Computed values

We ran DFT (PBEsol) on ordered Al$_{0.25}$In$_{0.75}$P in #221 and found that its density of states within about 0.2 eV of the Fermi level is 0.521 states/eV per atom.

We ran DFT-LDA on CuAl$_{4}$ in #139 and found that its density of states within about 0.2 eV of the Fermi level is 0.346 states/eV per atom.

When Zr5Co in P4/mmm (+1.5% shear strain between [100] and [001]) is calculated with WC, the density of states within about 0.2 eV of the Fermi level is 1.095 states/eV per atom, the energy relative to the unstrained cell is 0.699 meV/atom and the shear stress is 0.728 GPa.

We ran revTPSS on Mg$_{2}$Zr$_{2}$Hg in #139 and found that its density of states within about 0.2 eV of the Fermi level is 0.884 states/eV per atom.